At the r²SCAN-L level, the (001) surface of AuSn4Sb in C2/c (11.8 Å film) shows an electron work function of 4.13 eV. At the HSE06 level, a (110) slab of intermetallic TiNi4 in I4/m, #87 (11.9 Å film) shows an electron work function of 4.13 eV. According to r²SCAN+D3(BJ), the (001) surface of Hf2O in Pnnm (7.9 Å film) has an electron work function of 3.35 eV. According to optPBE-vdW, a (10-10) slab of lanthanum nickel indium germanide (La3NiIn3Ge2) in P-62m, #189 (6.5 Å film) has an electron work function of 3.24 eV. At the r2SCAN level, a slab model of the (10-10) surface of intermetallic Sr3PdSn3Bi2 (about 14 Å thick (on the ordered crystal's own axes), with Ba for the outermost Sr) (remark: doubtful) shows an electron work function of 2.46 eV. At the PBEsol level, the (110) surface of Nb5VW4 in P4/mmm (9.0 Å film) shows an electron work function of 4.68 eV. At the HSE06 level, the neutral Se vacancy (V_Se) in a sheet of Ta2Te2Se (30-atom cell) (remark: doubtful) shows an electron work function of 4.70 eV. At the HSE06+D3(BJ) level, a nanosheet of NbAsSe5 in P21/m, #11 (2 layers) shows an electron work function of 4.84 eV. According to PBEsol, a (100) slab of intermetallic Ca2Pd2Ga in C2/c, #15 (9.5 Å film) has an electron work function of 3.20 eV. According to optB88-vdW, a (101) slab of intermetallic Mg4Pt5Cu in P4/mmm, #123 (11.6 Å film) has an electron work function of 4.11 eV. At the r2SCAN level, a (110) slab of intermetallic SrPt2In3 in Cmcm, #63 (20.2 Å film) shows an electron work function of 2.40 eV. According to PBEsol, a slab model of the (100) surface of intermetallic ZrPd2Cu (about 8 Å thick ({110} on the underlying tetragonal axes)) has an electron work function of 4.27 eV. At the HSE06 level, a (001) slab of iridium gallium germanide (IrGaGe2) in Cmcm, #63 (11.7 Å film) shows an electron work function of 4.54 eV. At the revTPSS level, the (100) surface of SrMg2Ir2 in I4/mmm (10.9 Å film) shows an electron work function of 3.74 eV. According to rVV10, a nanosheet of W3Ta2S8Se2 in Cm, #8 (2 layers) has an electron work function of 5.62 eV. According to PBEsol, a (001) slab of Au2GeBi2 in P-1, #2 (9.0 Å film) (remark: doubtful) has an electron work function of 4.04 eV. At the HSE06 level, a (110) slab of intermetallic Ti3CuZn2 in P4/mmm, #123 (7.8 Å film) shows an electron work function of 3.93 eV. According to r2SCAN, a (100) slab of titanium tantalum germanide (Ti2TaGe2) in P4/mbm, #127 (10.2 Å film) has an electron work function of 4.20 eV. At the LDA level, a (110) slab of Ti3CN2 in Cmcm, #63 (8.0 Å film) shows an electron work function of 3.95 eV. At the LDA level, a (001) slab of lanthanum aluminum germanide (LaAlGe2) in Cmcm, #63 (4.7 Å film) shows an electron work function of 4.11 eV. At the N12 level, a nanosheet of 1T-TaTe2 in P-3m1, #164 (1 layer) shows an electron work function of 4.08 eV. According to HSE06, the (101) surface of VPt3Zn2 in P4/mmm (10.7 Å film) has an electron work function of 4.77 eV. According to BEEF-vdW, the (100) surface of CoGaGe in P4/nmm (9.8 Å film) has an electron work function of 4.92 eV. At the MS-B86bl level, a nanosheet of iron palladium oxide (FePd2O6) (remark: doubtful) shows an electron work function of 7.21 eV.